Computed values

Calculations on a thin (101)-oriented layer of PdAuAl4 (parent-cubic {111} orientation, with a thickness of about 14 Å) with r2SCAN meta-GGA (remark: doubtful) yield a density of states within about 0.2 eV of the Fermi level of 0.413 states/eV per atom.

With r2SCAN+SOC, we obtain for the (100) facet of CaRu2C2 in I4/mmm (d_slab = 3.8 Å) a density of states within about 0.2 eV of the Fermi level of 0.470 states/eV per atom.

Calculations on AgSnBi in I4mm with WC yield a density of states within about 0.2 eV of the Fermi level of 0.472 states/eV per atom.

With DFT (PBEsol), we obtain for the (010) facet of TiCoSi in P2_1/m (d_slab = 5.5 Å) a density of states within about 0.2 eV of the Fermi level of 1.005 states/eV per atom.

Calculations on CuBi in Pmma with r2SCAN+D4+SOC yield a density of states within about 0.2 eV of the Fermi level of 0.248 states/eV per atom.

With HSE03, we obtain for CaLa2Zn in Immm a density of states within about 0.2 eV of the Fermi level of 0.770 states/eV per atom and a mean Fermi velocity of 3.864 10⁵ m/s.

With DFT-LDA, we obtain for the (110) facet of Y4ScCu5 in P4/mmm (d_slab = 9.6 Å) a density of states within about 0.2 eV of the Fermi level of 0.915 states/eV per atom.

With r2SCAN meta-GGA, we obtain for the (11-20) surface of Ag3Al in R-3m (5.8 Å film) (remark: doubtful) a density of states within about 0.2 eV of the Fermi level of 0.370 states/eV per atom.

Calculations on a 2D sheet of HfSbS4 in C2/m (2L) with DFT-LDA yield a density of states within about 0.2 eV of the Fermi level of 0.311 states/eV per atom.

With rVV10, we obtain for the (0001) facet of TaNi3 in R-3m (d_slab = 19.2 Å) a density of states within about 0.2 eV of the Fermi level of 0.429 states/eV per atom.

With BEEF-vdW, we obtain for the (100) facet of TiCoGe in Pnma (d_slab = 6.1 Å) a density of states within about 0.2 eV of the Fermi level of 0.688 states/eV per atom.

With r2SCAN meta-GGA, we obtain for the (110) surface of Sc2RhPd in P4/mmm (6.8 Å film) (remark: doubtful) a density of states within about 0.2 eV of the Fermi level of 0.538 states/eV per atom.